Q: What does RPA@r2SCAN give for Al₄HfSc (space group F-43m)?
A: The energy of formation is -0.5 eV/atom.

Q: What does r2SCAN give for Pt₄BSi (space group C2/m)?
A: The energy of formation is -0.5 eV/atom.

Task: estimate the r2SCAN result for SnPb₄S₅ (space group R-3m).
Answer: energy of formation -0.6 eV/atom

Task: estimate the r2SCAN result for Al₆Rh₅Pt (space group Cmmm).
Answer: energy of formation -1.1 eV/atom

Task: estimate the rVV10 result for C₂F₆Br₅SeTa (space group Cmc2₁).
Answer: energy of formation -1.3 eV/atom

Task: estimate the PET-OMat-S (machine-learned potential) result for SbPSe (space group P4/nmm).
Answer: energy of formation 0.1 eV/atom

Q: What does optPBE-vdW give for Ga₂InTe₃ (space group C2/m)?
A: The energy of formation is -0.3 eV/atom.

Task: estimate the LDA result for ZrHf₂GeO₈ (space group Cmmm) (remark: doubtful: it includes the strain energy of another functional's geometry).
Answer: energy of formation -3.4 eV/atom

Q: What does PBEsol give for Au₂Ag₅ (space group I4/mmm)?
A: The energy of formation is 0.0 eV/atom.

Q: What does PBEsol give for CaC₂-III?
A: The energy of formation is 0.1 eV/atom.
Experimentally, CaC2 (C11, I4/mmm) has a formation enthalpy of -59.8 kJ/mol (298 K).

Q: What does SCAN give for FePt6Ag (space group P4/mmm) (remark: doubtful: it includes the strain energy of another functional's geometry)?
A: The energy of formation is -0.2 eV/atom.

Task: estimate the HSE06 result for TiRu2Al5 (space group Pmmm).
Answer: energy of formation -0.5 eV/atom

Q: What does LDA give for In₂LiAsS₂ (space group I-4m2)?
A: The energy of formation is -0.7 eV/atom.

Task: estimate the PBEsol result for InBAsSb (space group P4/mmm).
Answer: energy of formation 0.8 eV/atom

Task: estimate the PBEsol result for Hf3Pd4Si4 (space group Immm).
Answer: energy of formation -0.9 eV/atom

Q: What does r2SCAN give for Y₂La₄Ge₃Se₃ (space group Cm)?
A: The energy of formation is -1.7 eV/atom.

Q: What does r2SCAN give for CrWO₆ (space group P4/nmm)?
A: The energy of formation is -1.8 eV/atom.

Task: estimate the r2SCAN result for ScYTe₄ (space group C2/m).
Answer: energy of formation -1.3 eV/atom

Q: What does AM05 give for TaRb₃Te₄ (space group I-43m)?
A: The energy of formation is -0.8 eV/atom.

Q: What does HSE06 give for InB₄P₃As₂ (space group R3m) (remark: doubtful: it includes the strain energy of another functional's geometry)?
A: The energy of formation is -0.1 eV/atom.

Q: What does r2SCAN give for Ag₂MgGeTe₄ (space group P1)?
A: The energy of formation is -0.3 eV/atom.

Task: estimate the SevenNet-l3i5 (machine-learned potential) result for ZrHfSi₂O₈ (space group Pm).
Answer: energy of formation -2.9 eV/atom

Q: What does PBEsol+D3(BJ) give for CaAsF (space group Cmcm) (remark: doubtful: it includes the strain energy of another functional's geometry)?
A: The energy of formation is -2.3 eV/atom.

Q: What does MS-B86bl give for W2FeB2 (space group P4/mbm) (remark: doubtful: it includes the strain energy of another functional's geometry)?
A: The energy of formation is -0.4 eV/atom.

Task: estimate the LDA result for Ru₄SiGe (space group Pmn2₁) (remark: doubtful: it includes the strain energy of another functional's geometry).
Answer: energy of formation -0.2 eV/atom

Q: What does HSE06 give for CaNaP (space group F-43m)?
A: The energy of formation is -0.9 eV/atom.

Task: estimate the r2SCAN result for Cu₆AgRh (space group Pmm2).
Answer: energy of formation 0.1 eV/atom

Task: estimate the rVV10 result for Cr2Pt2AgAu3 (space group Fmmm) (remark: doubtful: it includes the strain energy of another functional's geometry).
Answer: energy of formation 0.1 eV/atom

Task: estimate the r2SCAN result for AsTaO₄ (space group P-4m2).
Answer: energy of formation -2.0 eV/atom

Task: estimate the PBEsol result for Ni₂NbTaTi₂Ge₁₀ (space group I4/mmm).
Answer: energy of formation -0.1 eV/atom

Q: What does SevenNet-0 (machine-learned potential) give for Co3Mn (space group P-6m2)?
A: The energy of formation is 0.0 eV/atom.

Task: estimate the r2SCAN result for SnNiLaGe₂ (space group I4mm) (remark: doubtful: it includes the strain energy of another functional's geometry).
Answer: energy of formation -0.6 eV/atom